First-principles data

the gas-phase protolysis RhH(CO)4 + PH3 → Rh(PH2)(CO)4 + H2
functional: ωB97X-D3(BJ)
length of the newly formed Rh–P bond in the first product: 2.42 angstrom
Mayer bond order between the newly bonded Rh and P atoms in the first product: 0.88
net atomic charge of Rh in the first product by Hirshfeld partitioning: 0.17 e
second-product H–H separation for the newly formed bond: 0.76 angstrom
Mayer bond order of the new H-H bond in the second product: 1.00